Simulation summary

With r2SCAN, we obtain for zincblende Al₀.₆₇Sc₀.₃₃N containing substitutional Be (2.08 at.%, cation basis) and O (2.08 at.%, anion basis) (unstressed, disorder represented by a single Al₃₁Sc₁₆BeN₄₇O quasirandom cell) (remark: not checked against measurements) an E − E_wz of 103.6 meV per formula unit.